HSE06 + SOC gives ordered ZnSnSb1.5As0.5 (space group C2, #5) an undoped Seebeck coefficient α at 300 K (scattering rate ∝ DOS) of -587 μV K⁻¹, an undoped Seebeck coefficient α at 600 K (scattering rate ∝ DOS) of -290 μV K⁻¹ and an undoped Seebeck coefficient α at 900 K (scattering rate ∝ DOS) of -192 μV K⁻¹.
r2SCAN+rVV10 gives SrLaAuTe3 (space group Pnma, #62) an rms displacement of Sr along the a axis at 298 K of 0.143 Å, an rms vibrational amplitude of Sr in the b direction at 298 K of 0.111 Å, an rms displacement of Sr along c at 298 K of 0.138 Å, an rms displacement of La along the a axis at 298 K of 0.107 Å, an rms vibrational amplitude of La in the b direction at 298 K of 0.099 Å and an rms displacement of La along c at 298 K of 0.111 Å.
r²SCAN gives rhombohedral cesium lead fluoride a powder d_eff of 0.92 pm/V, a largest nonlinear optical coefficient d with fundamental and second harmonic polarised in the same direction of 1.68 pm/V and a Miller's delta of 0.163 pm/V.
r2SCAN+rVV10 gives Ac2GeCl2 (space group P-3m1, #164) a 1D u_rms(Ac) at 0 K of 0.033 Å, a 1D u_rms(Ge) at 0 K of 0.043 Å and a 1D u_rms(Cl) at 0 K of 0.058 Å.
HSE06 predicts that Ba3Al2As4 (space group Pnma) has an ε_inf of 8.30, an index of refraction of 2.88, a birefringence of 0.103, a sub-bandgap reflectance of 0.235 and an electronic dipole polarizability of 44.1 Å³ per formula unit.
r²SCAN gives aluminum titanate (Al2TiO5) (space group Cmc21, #36) (at a temperature of 300 K) a lattice contribution to the thermal conductivity along a within one grain of size 100 nm of 3.8 W/(m·K), a lattice thermal conductivity κ_L of an individual 100 nm crystallite along the b axis of 3.7 W/(m·K) and a κ_L along c in a single 100 nm grain of 4.2 W/(m·K).
r²SCAN predicts that La4SiO8 (space group Pnma, #62) has a wavenumber shift per unit pressure of the highest-lying mode of 6.1 cm-1/GPa, a mode Grüneisen parameter of the highest-frequency phonon of 0.77 and a volumetric elastic modulus of 114 GPa.
r2SCAN+rVV10 and r2SCAN gives GaGeAsS (space group P3m1) a maximum longitudinal piezoelectric stress coefficient of 0.20 C/m², a maximum d_33 over all directions of 2.0 pC/N, a maximum shear piezoelectric coefficient d of 3.7 pC/N, a magnitude of the hydrostatic piezoelectric strain constant of 0.1 pC/N, an effective g_33 along the optimum direction of 32.3 mV m/N and a highest electromechanical coupling constant K² (thickness mode) of 0.4 %.
HSE06 predicts that SrScPO (space group Pmc21) has an ε_inf of 5.18, an index of refraction of 2.27, a birefringence of 0.246, a sub-bandgap reflectance of 0.152 and an electronic dipole polarizability of 13.2 Å³ per formula unit.
r2SCAN+U predicts that elpasolite Cs2KCrF6 (at a temperature of 300 K) has a phonon frequency at which cumulative κ_lat reaches 50% of the total of 40 cm⁻¹ and a phonon frequency at which cumulative κ_lat reaches 90% of the total of 120 cm⁻¹.
r²SCAN predicts that ordered NiGe0.25Si0.75 (space group P21/m, #11) (at a temperature of 600 K) has a phonon frequency at which cumulative κ_lat reaches 50% of the total of 73 cm⁻¹ and a phonon frequency at which cumulative κ_lat reaches 90% of the total of 152 cm⁻¹.
r²SCAN gives Sc2HfAl9 (space group P4/mmm) an energy of the highest-frequency phonon mode of 44 meV.
r2SCAN+rVV10 and HSE06 predicts that BiCu3O2(SeO3)2Cl (space group Pmmn, #59) has an ε_inf of 3.97, an index of refraction of 1.99, a birefringence of 0.090, a sub-bandgap reflectance of 0.110, an electronic dipole polarizability of 25.9 Å³ per formula unit and a highest longitudinal-optic (LO) polar mode frequency of 835 cm⁻¹.
r²SCAN gives Sc3TaO7 (space group C2221, #20) (remark: has imaginary modes; without LO-TO splitting) a maximum zone-center phonon frequency (no LO-TO splitting) of 948 cm⁻¹.
r2SCAN + SOC gives W3MoSe8 (space group P-6m2) (remark: The undoped crystal's own electrons and holes change the coefficient by 10 μV/K or more up to 10¹⁸ per cm³ at 900 K, and the second set's often at heavier doping and lower temperature too. Those values hang on the gap, and on giving electrons and holes the same relaxation time. r2SCAN usually makes a gap too narrow. HSE06 gives these bands a gap of 1.31 eV) an intrinsic electron or hole concentration at 600 K of 8.5e+15 cm⁻³ and an intrinsic electron or hole concentration at 900 K of 4.2e+17 cm⁻³.
r2SCAN + SOC gives HgCd2S3 (space group Cmc21) (remark: The undoped crystal's own electrons and holes change the coefficient by 10 μV/K or more up to 10¹⁸ per cm³ at 900 K, and the second set's often at heavier doping and lower temperature too. Those values hang on the gap, and on giving electrons and holes the same relaxation time. r2SCAN usually makes a gap too narrow. HSE06 gives these bands a gap of 1.60 eV) an intrinsic S at 600 K of -667 μV K⁻¹ and an intrinsic S at 900 K of -430 μV K⁻¹.
r²SCAN predicts that calcite-type aluminum orthoborate (space group R-3c, #167) (at a temperature of 600 K) has a phononic part of the thermal conductivity of 19 W/(m·K), a monoisotopic lattice thermal conductivity of 19 W/(m·K), a lattice contribution to the thermal conductivity with 100 nm grains of 16 W/(m·K), a lattice contribution to the thermal diffusivity of 4.5 mm²/s, an isochoric volumetric heat capacity of 4.29 MJ/(m³ K) and a heat-capacity-weighted relative anharmonic linewidth (% of phonon frequency) of 1.4.
r2SCAN and r2SCAN+rVV10 predicts that C12H18BaN8O10 (space group C2) has an ε_inf of 2.63, a lattice contribution to the static dielectric constant of 2.13, an index of refraction of 1.62, a birefringence of 0.126, a sub-bandgap reflectance of 0.056 and an electronic dipole polarizability of 38.2 Å³ per formula unit.
r2SCAN+rVV10 predicts that K2SmP2S7 (space group C2, #5) has a mean K on-site force constant of 25 N/m, a mean Sm on-site force constant of 130 N/m, a mean P on-site force constant of 393 N/m and a mean S on-site force constant of 147 N/m.
r2SCAN+rVV10 gives beta-copper(I) tetraiodomercurate(II) a phonon free energy at 50 K of 14 meV atom⁻¹, a phonon free energy at 100 K of 5 meV atom⁻¹, a phonon free energy at 200 K of -30 meV atom⁻¹, a phonon free energy at 298 K of -76 meV atom⁻¹, a phonon free energy at 600 K of -263 meV atom⁻¹ and a phonon free energy at 1000 K of -571 meV atom⁻¹.
r²SCAN predicts that CuCoAlSe4 (space group P4122) (at 600 K) has a phonon frequency at which cumulative κ_lat reaches 50% of the total of 44 cm⁻¹ and a phonon frequency at which cumulative κ_lat reaches 90% of the total of 84 cm⁻¹.
HSE06 + SOC gives conduction electrons in NaBa4CuO4(CO3)2 (space group I-42m, #121) a peak relaxation-time-normalized power factor at 300 K of 7.4 ×10¹⁰ W/(m K² s), a peak relaxation-time-normalized power factor at 600 K of 13 ×10¹⁰ W/(m K² s) and a peak relaxation-time-normalized power factor at 900 K of 18 ×10¹⁰ W/(m K² s).
r²SCAN gives osmium (Os) (space group P63/mmc, #194) a λ of 0.44, a partial λ of the lowest three phonon branches relative to λ_tot of 57 %, a superconducting transition temperature of 0.70 K, a superconducting critical temperature T_c (anisotropic calculation) of 0.76 K, a McMillan T_c of 0.77 K and a T_c^AD of 0.78 K. As measured, it has an electron–phonon coupling constant of 0.39 (empirical, from tunnelling, Tc and specific heat) and a superconducting temperature of 0.655 K (hcp).
r²SCAN predicts that X2-scandium oxyorthosilicate has a frequency ω of the strongest infrared-active mode of 615 cm⁻¹, an IR intensity of the most intense mode of 1010 km/mol, a sum of IR intensities of 7899 km/mol and a highest longitudinal-optic (LO) polar mode frequency of 1051 cm⁻¹.
r2SCAN + SOC gives holes in Cu2SiSe3 (space group Cc) (remark: The undoped crystal's own electrons and holes change the coefficient by 10 μV/K or more up to 10¹⁸ per cm³ at 600 K and up to 10¹⁹ at 900 K, and the second set's often at heavier doping and lower temperature too. Those values, of which some even have their sign reversed, hang on the gap, and on giving electrons and holes the same relaxation time. r2SCAN usually makes a gap too narrow. HSE06 gives these bands a gap of 1.37 eV) a S at carrier concentration 1e+18 cm⁻³ and T = 600 K of 655 μV K⁻¹, a S at carrier concentration 1e+19 cm⁻³ and T = 600 K of 470 μV K⁻¹, a S at carrier concentration 1e+20 cm⁻³ and T = 600 K of 279 μV K⁻¹ and a S at carrier concentration 1e+21 cm⁻³ and T = 600 K of 118 μV K⁻¹.
r2SCAN+rVV10 predicts that Ag2CdGeTeSe3 (space group Cm, #8) has a cell volume per atom of 27.2 Å^3/atom.
HSE06 + SOC predicts that electrons in CaSnO3 (space group Imma) has a S at carrier concentration 1e+18 cm⁻³ and T = 900 K of -508 μV K⁻¹, a S at carrier concentration 1e+19 cm⁻³ and T = 900 K of -312 μV K⁻¹ and a S at carrier concentration 1e+20 cm⁻³ and T = 900 K of -135 μV K⁻¹.
r²SCAN gives Mg4P6N12Te (space group I-43m, #217) a maximum phonon frequency of 1192 cm⁻¹, a ⟨ω_ph⟩ of 559 cm⁻¹, a Debye temperature from the mean phonon frequency of 1072 K, a largest frequency gap in the phonon band structure of 60 cm⁻¹, a zero-point energy of 103.9 meV atom⁻¹ and a specific heat at constant volume at 298 K of 0.583 kJ/(kg K).
r²SCAN gives La3AgSiSe7 (space group P63) an average ħω_LO of 23 meV.
r2SCAN+rVV10 gives SnBSe3 (space group P1, #1) (at a temperature of 300 K) a κ_L,a of 1.6 W/(m·K), a b-direction phonon thermal conductivity k_ph of 0.91 W/(m·K) and a lattice thermal conductivity along the c axis of 1.0 W/(m·K).
HSE06 + SOC predicts that IrGeP (space group Pmn21) has an undoped electrical conductivity over relaxation time along the c axis at 300 K of 0.00030 ×10¹⁸ per Ω m s, an undoped electrical conductivity over relaxation time along the c axis at 600 K of 0.075 ×10¹⁸ per Ω m s and an undoped electrical conductivity over relaxation time along the c axis at 900 K of 0.70 ×10¹⁸ per Ω m s.
r2SCAN + SOC gives electrons in Ag3PO4 (space group P-43n) (remark: The undoped crystal's own electrons and holes change the coefficient by 10 μV/K or more up to 10¹⁸ per cm³ at 600 K and up to 10¹⁹ at 900 K, and the second set's often at heavier doping and lower temperature too. Those values hang on the gap, and on giving electrons and holes the same relaxation time. r2SCAN usually makes a gap too narrow. HSE06 gives these bands a gap of 1.76 eV) a S at carrier concentration 1e+18 cm⁻³ and T = 300 K of -377 μV K⁻¹, a S at carrier concentration 1e+19 cm⁻³ and T = 300 K of -189 μV K⁻¹ and a S at carrier concentration 1e+20 cm⁻³ and T = 300 K of -58 μV K⁻¹.